First-principles data

At the DFT-HSE06 level, trigonal BaMnTeO$_6$ [P312] shows a κ-weighted median phonon MFP (HSE06, BTE, 300 K) of 23.7 nm and a 4ph share of the total scattering rate of heat-carrying phonons at room temperature (HSE06 phonon BTE) of 6.1 %.
At the a photodiode's simulation (drift-diffusion, with HSE06's gap and AMSET on r²SCAN's bands) level, orthorhombic SrCuScTe$_3$ [Cmcm] shows a photodiode 3 dB bandwidth of 13.98 GHz, an efficiency-bandwidth product of 13.98 GHz, a J$_{sat}$ of 1857.8 A/cm² and a QE (λ = 405 nm) of 100 %.
At the DFT-r2SCAN level, tetragonal Fe$_3$Co [P4/mmm] shows a D$_{calc}$ of 8.21 g/cm3, a formation energy with respect to competing phases of 5 meV/atom, a cohesive energy of the solid of 4.81 eV atom⁻¹ and a DOS at the Fermi level of 0.31 per eV per atom.
According to DFT-r2SCAN, trigonal CaZn$_2$Sb$_2$ [P-3m1] has a shear modulus G of 20 GPa and a Young's modulus (Y) of 53 GPa.
According to DFT-r2SCAN, the (213) surface of NiIr3 [I4/mmm] has a WF of 5.1 eV.
At the DFT-r2SCAN level, the (0001) surface of Zr4AlC3 [P63/mmc] shows a specific surface energy of 1.9 J/m2.
At the DFT-HSE06 level, Na6SnBr8 [Fm-3m] shows a magnetic moment of 0.0 μ_B/atom.
At the DFT-r2SCAN level, the (010) face of orthorhombic Co$_2$Si$_3$ [Pcca] (ISPIN = 1) shows a specific surface energy of 1.4 J/m2.
According to DFT-r2SCAN, the (01-11) surface of Sc6Zr2O [P-3m1] has a specific surface energy of 1.4 J/m2.
At the DFT-r2SCAN level, the (211) face of orthorhombic ScSi [Pnma] shows a specific surface energy of 1.4 J/m2.
At the DFT-HSE06 level, monoclinic Cu$_2$HgGeTeS$_3$ [Cm] shows a calculated energy band gap of 0.9 eV.
According to r²SCAN+rVV10, tetragonal K$_2$AlF$_5$ [P4/mmm] has a D$_{calc}$ of 2.66 g/cm3, a formation energy with respect to competing phases of 22 meV/atom and a cohesive energy of the solid of 4.80 eV atom⁻¹. Experimentally, K2AlF5 (K2AlF5-3, orthorhombic Pbcn) has a density of 2.97 g/cm³ (single crystal, 293 K, X-ray density, single-crystal X-ray diffraction).
At the a photodiode's simulation (drift-diffusion, with HSE06's gap and AMSET on r²SCAN's bands) level, Mg2Te3O8 [C2/c] shows a photodiode 3 dB bandwidth of 1.42 GHz, an efficiency-bandwidth product of 1.42 GHz, a J$_{sat}$ of 239.6 A/cm² and a QE (λ = 193 nm) of 100 %.
According to r²SCAN+rVV10, orthorhombic Ca$_3$Ga$_{11}$ [Immm] has an energy width of the hyperbolic regime of 0.00 eV, a chroma C* of 2, a CIE L* of 84, a redness (a*) of 0.00, a b* color value (+ yellow, − blue) of -2 and a smallest principal value of ħω_p of 4.36 eV.
At the G0W0 from r²SCAN level, cubic Au$_3$Tl$_2$Te$_2$ [I2$_1$3] shows a G0W0 electron lifetime at 2 eV of 6.1 fs, an inelastic mean free path (IMFP) of 2 eV electrons from G₀W₀ of 2.2 nm, an inelastic mean free path (IMFP) of 5 eV electrons from G₀W₀ of 1.2 nm, a G0W0 hole lifetime at 2 eV of 21.2 fs and a hot-hole inelastic mean free path λ$_h$ at 2 eV from one-shot GW of 5.8 nm.
According to DFT-HSE06, rhombohedral LaAlO3 [R-3c] has a lattice thermal conductivity along the most conductive direction at room temperature from the Boltzmann transport equation with HSE06 of 10.72 W m⁻¹ K⁻¹.